* Y8SiSe3S4 in R-3m, neutral missing sulfur atom (VS) (site 1 of 2), 32-atom simulation cell, with respect to the elemental phases: r2SCAN+D3(BJ)-ATM defect formation enthalpy ΔHf 4.81 eV